First-principles data

| Formula | Symmetry | Case | experiment | Functional | Remark | Calculated Eg [eV] |
|---|---|---|---|---|---|---|
| HfSeTe | P63mc | - | - | r²SCAN | doubtful: the gap is so narrow that the bands may be crossed or inverted | 0.10 |
| cubic double perovskite strontium aluminum niobate | - | uniaxial strain ε = -0.8% along [110] | - | DD-PBE0 | - | 5.11 |
| InAl2P2Bi | No. 8 | - | - | GGA-PBEsol | - | 0.42 |
| MgCd6Se6Te | No. 160 | - | - | HISS | - | 1.75 |
| ZrTi3Te8 | No. 166 | - | - | HSE12s | - | 0.00 |
| cubic perovskite barium ruthenate | No. 221 | - | - | GGA-PBEsol | - | 0.00 |
| Mg4SSe3 | No. 160 | - | - | GW (G₀W₀@r2SCAN) | - | 4.47 |
| SnHg3ZnTe5 | R3m | - | - | HSE | - | 0.63 |
| TlInS | No. 63 | -2.4% biaxial strain parallel to (001), zero out-of-plane strain | - | r2SCAN+SOC | - | 0.00 |
| In3AlP3As | Cm | on the lattice of In3AlP3Sb | - | GGA-PBEsol | - | 0.43 |
| CuAu2In4 | R-3m | - | - | HSE | - | 0.00 |
| Sc2Mn3Sn | No. 12 | - | - | HSE | - | 0.00 |
| BiGeTe2 | No. 166 | - | - | optB86b-vdW | - | 0.00 |
| wurtzite boron phosphide | No. 186 | uniaxial strain ε = -1.6% along [0001] | unstrained BP (adamantine, F-43m): band gap 2.0 eV (300 K) | HSE | - | 1.79 |
| hcp Ar | P63/mmc | at 4 GPa | Ar (solid, Fm-3m) at ambient pressure: band gap 14.16 eV (4.2 K, exciton absorption series limit) | SG4 | - | 9.18 |
| LaGaSe2 | No. 31 | - | - | HSE | - | 2.19 |